First-principles data

| Formula | Space group | Case | Functional | Remark | Result |
|---|---|---|---|---|---|
| β-Si3N4(0001) with 6.0 NH2 and 6.0 NH per nm² | - | Co atom (in C2CoNO3; bonded to N and 2 C, and to N of the surface) of the adsorbed product of the step Co(CO)3(NO) → Co(CO)2(NO)* + CO, coverage 0.67 per nm² | r2SCAN on r2SCAN+rVV10 geometries | the product may have lower forms; less sure, as electrons probably drifted into a level that the hole pulls down | Bader charge of Co (with the core hole, counting its charge) 0.60 e; adsorbate's gain of Bader electrons with the core hole (which overstates the charge transfer) 0.21 |
| Co atom dissolved interstitially in amorphous ZnSnO₃ | - | charge +2, mean over cells | DFT (r2SCAN) | a learned potential made the glass | Bader charge of Co (at the transition state of migration) 1.25 e; net spin moment (at the transition state of migration) 3 μB; distance from Co to its nearest atom (at the transition state of migration) 1.90 Å; strain energy of the glass (at the transition state of migration) 3.34 eV |
| orthorhombic Ni₂Si | Pnma, #62 | cobalt diffusing by the vacancy mechanism, on Ni's site, paired with a vacancy of Ni, axes b < a < c | DFT (r2SCAN) | - | Bader charge of Co (in the lowest state) -0.41 e; magnetic moment of Co (in the lowest state) 0 μB; relaxation volume (in the lowest state) -5.1 Å³; shortest Co-Si distance (in the lowest state) 2.27 Å; shortest Co-Ni distance (in the lowest state) 2.53 Å |
| bare Co(0001) surface | - | surface Co atom (bonded to H and 9 Co; level with the adsorbate-free surface's top heavy atom; one of 2 alike) beside the adsorbed product of the step OH* → O* + H* (earlier: OH is adsorbed alone), coverage 1.19 per nm² | r2SCAN on r2SCAN+rVV10 geometries | the product may have lower forms | Bader charge of Co (ground state) 0.10 e; Bader charge of Co (with the core hole, counting its charge) -0.03 e; local spin moment of Co (ground state) 1.85 μB; local spin moment of Co (with the core hole) 0.48 μB |
| tetragonal IrO₂ | P4₂/mnm, #136 | cobalt interstitial | DFT (r2SCAN) | - | Bader charge of Co 1.16 e; magnetic moment of Co 2.17 μB; relaxation volume 10.6 Å³; shortest Co-O distance 1.92 Å; shortest Co-Ir distance 2.49 Å |
| hexagonal Pd₂Si | P6̄2m, #189 | interstitial cobalt (Coᵢ) diffusion | DFT (r2SCAN) | - | Bader charge of Co (at the transition state) 0.23 e; magnetic moment of Co (at the transition state) 1.73 μB; relaxation volume (at the transition state) 24.0 Å³; shortest Co-Si distance (at the transition state) 2.34 Å; shortest Co-Pd distance (at the transition state) 2.52 Å |
| Co atom dissolved interstitially in amorphous Y₂O₃ | - | charge +2, mean over cells' lowest sites | DFT (r2SCAN) | a learned potential made the glass | Bader charge of Co 1.14 e; net spin moment 3 μB |
| extra Co atom in organosilicate glass (SiCOH) with CH₂ as a quarter of its bridges | - | charge +1, mean over cells | DFT (r2SCAN) | the glass is a bond-switching model | Bader charge of Co (at the start of migration) 0.80 e; net spin moment (at the start of migration) 2 μB; distance from Co to its nearest atom (at the start of migration) 1.88 Å; strain energy of the glass (at the start of migration) 0.56 eV |